Calculated properties

At the HSE06 ΔSCF on r2SCAN+rVV10 geometries level, a C atom (in C11H20O2; bonded to O and 2 C, and to C of the surface) of reacted 2,2,6,6-tetramethyl-3,5-heptanedione (enol) (turned into C12H23O2 (with CH3 from the slab, on Si)) on non-crystalline SiO2 carrying 4.1 Si-CH3 terminations per nm² of surface (adsorbed at an areal density of 0.34/nm²) (remark: its lab check passed, but had no case like this; one small patch, and a learned potential made the glass; other products may be lower) shows an E_B(C 1s) (adsorbate-free surface E_vac = 0, calibrated to one experimental line) of 291.68 eV.